First-principles data

AlNi₃ (Pm-3m), S at a vacancy trap on the Ni sublattice, 8 Ni and 4 Al around the sulfur atom; r2SCAN (remark: run without spin, though r2SCAN would give the crystal moments); Bader charge on S: -0.97 e; V_Bader(S): 15.0 Å3
cubic ZnS, Pb on the Zn site, charge state 0; r2SCAN; average Bader charge of 4 S atoms 2.7 Å from the defect center: -0.96 e; average Bader charge of 11 Zn atoms 3.9 Å from the defect center: 0.94 e; average Bader charge of 4 S atoms 4.5 Å from the defect center: -0.94 e; Bader charge of one Zn atom 5.4 Å from the defect center: 0.94 e
bare Ge(100), with buckled dimers (p(2×2)), S atom (in F2S; bonded to 2 F, and to Ge of the surface) of reacted SF4 (split into F2S (on Ge) and 2 × F (on Ge)), coverage 0.78 per nm²; r2SCAN on r2SCAN+rVV10 geometries (remark: other products may be lower); atoms-in-molecules (AIM) charge on S in the ground state: 1.23 e